a free-standing (110) film of 16 cation layers cut from polar orthorhombic (Pca21) HfO2, polar axis c, bare by one-shot HSE06 on r²SCAN+rVV10 orbitals and geometries (remark: this method missed its lab check; the k-mesh can miss a band edge) → ionisation energy I from bulk Ev (mean of top and bottom faces) 6.99 eV
freestanding (011)-oriented ZrO2 thin film 6 cation layers thick, cut from the ferroelectric orthorhombic Pca2_1 phase, P ∥ c, F⁻(ads) on the P+ face and substitutional F_O on the P− face, 1 of each per 38 Å² cell by r²SCAN+rVV10 (remark: not checked against measurements; the k-mesh can miss a band edge) → ionisation energy EI on the P+ side 8.16 eV, IE of the P⁻ face 6.30 eV, EA of the positively polarized surface 4.19 eV, depth of the conduction band minimum below the vacuum level of the negative polar face 2.32 eV, calculated bandgap (counting any surface states) 4.0 eV